Calculated properties

Calculations on interstitial Si near the interface of SiO2 on Si3N4 (2.4 Å into the amorphous Si3N4 from interface 1, bonded to 2 N + 1 O + 1 Si at charge +2, bonded to 2 N + 1 Si at charge -2) with TASK (remark: one site in one model; includes a wider rearrangement of the stack; the defect moves or rebonds away from this site; the same calculation in HSE06 missed its lab check) yield a +1/0 CTL referenced to the VBM of amorphous Si3N4 of 1.28 eV.